Calculated properties

Q: What does rev-vdW-DF2 give for the reaction CH3C(CH)OH* → CH3C(C)OH* + H* on Rh(211) (remark: this method missed its lab check)?
A: The reaction barrier measured from the adsorbed reactant is 0.48 eV.